a-In-Zn-O (In:Zn = 2:1) containing an O_i defect, at a site where it rests at charge 0 as a peroxide ion, with O bonded to Zn at 2.02 Å, In at 2.31 Å, and O bonded to In at 2.12 Å, Zn at 2.15 Å, Zn at 2.16 Å by HISS (remark: a learned potential made the glass; not checked against measurements, and a related check on crystals missed; a single hole may be bound too weakly; one site in one model; a lower form of another sort isn't counted) → correlation energy U -1.43 eV
O2 molecule at an interstitial site in amorphous InGaZnO with an In:Ga:Zn ratio of 3:2:1, at a void-edge site hosting molecular O2 (S = 1) at q = 0, one O coordinated to In at 2.58 Å and the other to no metal by r2SCAN (remark: a learned potential made the glass; not checked against measurements, and a related check on crystals missed; one site in one model) → correlation energy U 0.37 eV
N on O's site in amorphous In-Ga-Zn oxide (In:Ga:Zn = 2:3:1), at an O site originally bonded to Ga at 1.88 Å, Ga at 2.02 Å, Zn at 2.12 Å, In at 2.22 Å by HSE06 (remark: a learned potential made the glass; not checked against measurements, and a related check on crystals missed; a single hole may be bound too weakly; one site in one model) → correlation energy U 0.06 eV
N on O's site in amorphous In-Ga-Zn oxide (In:Ga:Zn = 5:1:6), at an O site originally bonded to Zn at 1.94 Å, Zn at 1.97 Å, Zn at 2.03 Å, In at 2.10 Å by DD-PBE0 (remark: a learned potential made the glass; not checked against measurements, and a related check on crystals missed; a single hole may be bound too weakly; one site in one model) → correlation energy U -0.03 eV